Computed values

Zn3CoAl8O16 (P-4m2) by r2SCAN+U → zinc 3d occupation number per atom 9.9, centroid of the occupied Zn 3d PDOS (E_VBM = 0) -4.43 eV, cobalt 3d occupation number per atom 7.2, centroid of the occupied Co 3d PDOS (E_VBM = 0) -2.08 eV, aluminum 3p occupation number per atom 0.7, centroid of the occupied Al 3p PDOS (E_VBM = 0) -4.42 eV
Hf2FePtBi2 (I-42d) by r2SCAN meta-GGA → main component Vzz of the EFG tensor at Bi -23.8 ×10²¹ V/m², electric field gradient asymmetry η at the bismuth nucleus 0.73, Bi quadrupolar coupling constant CQ (absolute value) 243 MHz, highest-frequency Bi NQR line 38.7 MHz
Ba2Pd3Ga2 (C2/m) by r2SCAN meta-GGA → density of states at the Fermi level 0.58 per eV per atom
AuRhSnSe3 (Cmcm) by r2SCAN meta-GGA → plasma frequency ωp 1.90 eV, root mean square (RMS) electron velocity on the Fermi surface 2.87 ×10⁵ m/s, figure of merit ρ0λ 44.4 ×10⁻¹⁶ Ω m², lowest Drude plasma frequency 1.39 eV, ωp,max 2.37 eV, best-axis ρλ 34.2 ×10⁻¹⁶ Ω m²
CuAgAu (P2_1/m) by r2SCAN meta-GGA → CIELAB lightness 85, color coordinate a* 3, b* coordinate in CIELAB colour space 10, C* (CIELAB color) 11
Mo4SiB (P4/mcc) by r2SCAN meta-GGA → V/N 13.3 Å^3/atom
Sr2IrPtIn4 (Amm2) by r2SCAN meta-GGA → heat of formation -0.66 eV atom⁻¹
ZnAu2GeTe4 (I-42m) by r2SCAN+rVV10 → solar absorptance of an opaque sample 65 %, light transmittance τv of a 10 nm layer 44 %, width of the hyperbolic region 0.00 eV, average interband ε₂ between 800 and 2500 nm 11
ZrNi2Cu (Pmmn) by r2SCAN meta-GGA → Ni quadrupolar coupling constant CQ (absolute value) 3.47 MHz, highest-frequency Ni NQR line 1.76 MHz, main component Vzz of the EFG tensor at Cu 4.70 ×10²¹ V/m², electric field gradient asymmetry η at the copper nucleus 0.24, Cu quadrupolar coupling constant CQ (absolute value) 25.0 MHz, highest-frequency Cu NQR line 12.6 MHz
C12H10BiBr3N2 (P-1) by r2SCAN+rVV10 → energy separation ΔE to the next valence band 0.07 eV
MgTiNiCu (F-43m) by r2SCAN meta-GGA → interband contribution to ε2 at 3 eV 16, interband contribution to ε2 at 5 eV 6.4
NiPtRhO6 (P-31c) by HSE06 hybrid DFT → size of the largest magnetic moment inside any nickel atomic sphere 1.65 μ_B, size of the largest magnetic moment inside any rhodium atomic sphere 0.74 μ_B, size of the largest magnetic moment inside any oxygen atomic sphere 0.25 μ_B, size of the largest magnetic moment inside any platinum atomic sphere 0.19 μ_B